DFT results

crystal  space group  system  method  result
bcc elemental lead  -  -  GGA-PBEsol  density of states within about 0.2 eV of the Fermi level 0.571 states/eV per atom; mean Fermi velocity 13.57 10⁵ m/s; energy relative to the fcc structure 34.01 meV/atom
BaLa₂Hg₃  P4/mmm  -  GGA-PBEsol  density of states within about 0.2 eV of the Fermi level 1.053 states/eV per atom; shear modulus (Hill average) 18.02 GPa; Young's modulus (Hill average) 47.69 GPa; elastic constant C11 58.39 GPa; elastic constant C12 36.75 GPa; elastic constant C13 37.65 GPa
InSn  P4/mmm  +1% uniaxial strain along [100]  LDA  density of states within about 0.2 eV of the Fermi level 0.513 states/eV per atom; mean Fermi velocity 11.06 10⁵ m/s
NiPtAl₂  Fm3̄m  on the lattice of NiCuAl2  LDA  density of states within about 0.2 eV of the Fermi level 0.350 states/eV per atom; mean Fermi velocity 8.483 10⁵ m/s; largest spin moment on one atom 0.000 μB